DFT results

## Ni$_2$MnS$_6$ (space group C2/m)
HSE results
theoretical direct band gap: 0.58 eV